Relaxed structures from a DFT study of atomic Cl adsorbed on Si-terminated tetragonal MoSi2(112) precovered with 12.1 O per nm²

They can include metastable forms and reference structures, such as a clean host or a free molecule. Learned potentials proposed many of the starting structures, and made any amorphous part.

A slab (ClMo24O15Si60), relaxed in rev-vdW-DF2 with the first 48 atoms held:
100
Lattice="12.8556 0 0 -3.222 9.6417 0 0 0 25" pbc="T T F"
Si 3.178 3.18 6
Si 9.606 3.18 6
Si -0.039 6.394 6
Si 6.389 6.394 6
Si 3.172 9.608 6
Si 9.6 9.608 6
Si 5.609 2.397 6.673
Si 12.036 2.397 6.673
Si 2.392 5.611 6.673
Si 8.82 5.611 6.673
Si -0.825 8.825 6.673
Si 5.603 8.825 6.673
Mo 1.581 1.583 7.321
Mo 8.009 1.583 7.321
Mo 4.793 4.797 7.321
Mo 11.22 4.797 7.321
Mo 1.576 8.011 7.321
Mo 8.004 8.011 7.321
Si 3.982 0.769 7.968
Si 10.41 0.769 7.968
Si 0.765 3.983 7.968
Si 7.193 3.983 7.968
Si 3.977 7.197 7.968
Si 10.404 7.197 7.968
Si 3.196 3.199 8.641
Si 9.624 3.199 8.641
Si -0.02 6.413 8.641
Si 6.407 6.413 8.641
Si 3.191 9.627 8.641
Si 9.619 9.627 8.641
Mo 5.597 2.385 9.289
Mo 12.024 2.385 9.289
Mo 2.38 5.599 9.289
Mo 8.808 5.599 9.289
Mo -0.836 8.813 9.289
Mo 5.591 8.813 9.289
Si 1.57 1.571 9.937
Si 7.997 1.571 9.937
Si 4.781 4.785 9.937
Si 11.209 4.785 9.937
Si 1.564 7.999 9.937
Si 7.992 7.999 9.937
Si 4 0.787 10.609
Si 10.428 0.787 10.609
Si 0.784 4.001 10.609
Si 7.212 4.001 10.609
Si 3.995 7.215 10.609
Si 10.423 7.215 10.609
Mo 3.203 3.195 11.188
Mo 9.613 3.197 11.203
Mo -0.021 6.426 11.187
Mo 6.398 6.413 11.193
Mo 3.19 9.619 11.23
Mo 9.612 9.623 11.203
Si 5.6 2.414 12.023
Si 12.009 2.391 12.014
Si 2.423 5.563 11.985
Si 8.797 5.63 12.003
Si 5.575 8.801 11.952
Si -0.851 8.809 12.134
Si 8.098 1.647 12.528
Si 1.682 1.674 12.524
Si -1.545 4.904 12.5
Si 4.873 4.906 12.528
Si 1.63 8.083 12.52
Si 8.12 8.054 12.559
Mo 0.826 3.985 13.093
Mo 7.201 4.021 13.105
Mo 10.416 0.726 13.192
Mo 4.038 0.789 13.192
Mo 3.945 7.242 13.212
Mo 10.405 7.206 13.176
Si 6.061 0.463 14.525
O 12.315 0.811 14.518
Si 5.758 8.71 14.454
Si 10.098 2.673 14.618
Si 2.207 5.801 14.559
O 9.109 3.999 14.694
O 0.504 5.49 14.703
O 3.954 2.61 14.822
Si -0.415 9.028 14.835
O 4.037 8.953 14.79
Si -0.012 2.411 14.905
O 5.667 7.05 14.881
Si 5.605 3.168 14.958
Si 2.419 3.329 15.022
Si 6.576 5.585 15.026
Si 9.476 5.705 15.034
Si -0.873 6.461 15.024
Si 9.737 8.94 15.039
O 6.316 1.738 15.552
O 11.407 2.975 15.574
O 2.804 4.788 15.746
O 0.068 7.684 15.694
O -1.71 9.529 15.712
O 8.006 5.992 15.766
O 1.293 2.51 15.956
O 5.72 4.484 15.986
O 10.844 5.729 16.03
Cl 8.531 8.701 16.739
